Calculated properties

## stannite-type Cu₂HgGeS₄
r²SCAN results
strongest infrared line: 351 cm-1
strongest infrared line's intensity: 715 km/mol
total infrared intensity: 2049 km/mol
highest polar longitudinal frequency: 381 cm-1

## K₃MoO(SH)S₃ (Pmn2₁, #31)
r²SCAN+rVV10 and r²SCAN results
strongest infrared line: 879 cm-1
strongest infrared line's intensity: 484 km/mol
total infrared intensity: 2081 km/mol
highest polar longitudinal frequency: 2630 cm-1

## beta-Cs₂SO₄
r²SCAN results
strongest infrared line: 1085 cm-1
strongest infrared line's intensity: 834 km/mol
total infrared intensity: 2972 km/mol
highest polar longitudinal frequency: 1152 cm-1

## Ca₂Nb₃O₈ (C2/m, #12)
PBEsol+U results
strongest infrared line: 425 cm-1
strongest infrared line's intensity: 2239 km/mol
total infrared intensity: 11373 km/mol
highest polar longitudinal frequency: 763 cm-1

## Gd₂Si₂O₇ (C2/m, #12)
r²SCAN and HSE06 results
strongest infrared line: 902 cm-1
strongest infrared line's intensity: 2212 km/mol
total infrared intensity: 9472 km/mol
highest polar longitudinal frequency: 1129 cm-1

## ZrNb₃O₆ (R3̄, #148)
r²SCAN results
strongest infrared line: 640 cm-1
strongest infrared line's intensity: 5057 km/mol
total infrared intensity: 12382 km/mol
highest polar longitudinal frequency: 775 cm-1

## calcium titanate-type MgAl₂O₄
r²SCAN results
strongest infrared line: 459 cm-1
strongest infrared line's intensity: 1151 km/mol
total infrared intensity: 5403 km/mol
highest polar longitudinal frequency: 872 cm-1

## BaCo(SO₄)₂ (P1̄, #2)
r²SCAN+U and HSE06 results
strongest infrared line: 1064 cm-1
strongest infrared line's intensity: 2037 km/mol
total infrared intensity: 7523 km/mol
highest polar longitudinal frequency: 1276 cm-1

## CeHf3O8 (P1)
r²SCAN results
strongest infrared line: 338 cm-1
strongest infrared line's intensity: 2115 km/mol
total infrared intensity: 13472 km/mol
highest polar longitudinal frequency: 751 cm-1

## NdNbO₄ (C2/c, #15)
r²SCAN results
strongest infrared line: 603 cm-1
strongest infrared line's intensity: 1647 km/mol
total infrared intensity: 6504 km/mol
highest polar longitudinal frequency: 837 cm-1

## RbLiZn₂O₃ (P4₂/mnm, #136)
r²SCAN results
strongest infrared line: 405 cm-1
strongest infrared line's intensity: 692 km/mol
total infrared intensity: 3136 km/mol
highest polar longitudinal frequency: 635 cm-1

## Ba₇In₂Se₆F₈ (C2/m, #12)
r²SCAN results
strongest infrared line: 228 cm-1
strongest infrared line's intensity: 748 km/mol
total infrared intensity: 5520 km/mol
highest polar longitudinal frequency: 315 cm-1

## As₂SeS₂ (P2₁/c, #14)
r²SCAN+rVV10 and r²SCAN results
strongest infrared line: 291 cm-1
strongest infrared line's intensity: 516 km/mol
total infrared intensity: 1195 km/mol
highest polar longitudinal frequency: 374 cm-1

## KAsSe₂ (Cc, #9)
r²SCAN+rVV10 and r²SCAN results
strongest infrared line: 197 cm-1
strongest infrared line's intensity: 121 km/mol
total infrared intensity: 428 km/mol
highest polar longitudinal frequency: 296 cm-1

## ZnBe2Se3 (Cc)
r²SCAN results
strongest infrared line: 461 cm-1
strongest infrared line's intensity: 546 km/mol
total infrared intensity: 2398 km/mol
highest polar longitudinal frequency: 541 cm-1

## K₃YV₂O₈ (P3̄m1, #164)
r²SCAN results
strongest infrared line: 760 cm-1
strongest infrared line's intensity: 6150 km/mol
total infrared intensity: 11215 km/mol
highest polar longitudinal frequency: 1011 cm-1